Crystal	Space group	Theory	Remark	Mean electronic relative permittivity	Long-wavelength refractive index (mean over directions)
Zn$_2$HgS$_2$Se	Cm, #8	DFT-LDA	doubtful	8.161	2.857
Ti$_2$Si$_3$C$_5$	P3m1, #156	DFT (PBEsol)	doubtful	11.77	3.431